Simulation summary

crystal & space group & theory & volume [Å³/atom] \\
\hline
KNaNi$_2$O$_4$ & C2/m & HSE06 hybrid DFT & 10.7 \\
Po$_3$Se$_4$ & C2/c & r2SCAN+rVV10 & 28.9 \\